Simulation summary

With r2SCAN, we obtain for Sc2InGaO6 (space group R3) (+3% axial strain in the [1-100] direction) a volume of 11.5 Å³/atom. Calculations on GeSc2Se2Te2 (space group Imm2) with r2SCAN yield a hole mass (harmonic mean over directions) of 0.157 m_e. With PBE, we obtain for GaYN2 (space group P3m1) (remark: doubtful) a mean electronic relative permittivity of 7.529. With MACE-MPA-0 (machine-learned potential), we obtain for Cu5NiO8 (space group R-3m) a lowest optical phonon at the zone centre (negative if imaginary) of 125.9 cm⁻¹. Calculations on a 2D sheet of germanium phosphide with PBE0@PBE yield a theoretical band gap of 2.97 eV. With r2SCAN, we obtain for Ca2Hg3Si (space group R-3m) (remark: doubtful: the k-mesh, or the interpolation on it, may be too coarse) a density of states within about 0.2 eV of the Fermi level of 0.453 states/eV per atom. Calculations on CdFeZnF6 (space group Cc) with PBE+U yield a volume of 13.6 Å³/atom. Calculations on A-type lanthanum oxide (uniaxial strain ∥ [0001]: +2%, transverse dimensions constant) with PBE+D3(BJ) (remark: doubtful) yield a hole mass (harmonic mean over directions) of 2.101 m_e. With MACE-MPA-0 (machine-learned potential), we obtain for Ba2ZrPbO6 (space group Fm-3m) (+2% biaxial strain in the (111) plane) an energy relative to the unstrained cell of 8.742 meV/atom and a mean in-plane stress, positive in tension of 4.334 GPa. With HSEsol, we obtain for BaFe2TiO6 (space group R3) (+2% axial strain in the [0001] direction) a net magnetic moment of 0.00 μB/atom. Calculations on InAg7O4 (space group C2/m) with PBE yield a volume of 19.3 Å³/atom. With PBE, we obtain for CdCuF3 (space group P2/m) a density of 4.450 g/cm³, a mean distance to the nearest neighbour of 1.976 Å, a lattice constant a of 4.281 Å, a lattice constant b of 3.595 Å, a lattice constant c of 5.851 Å and a β of the conventional cell of 105.1 °.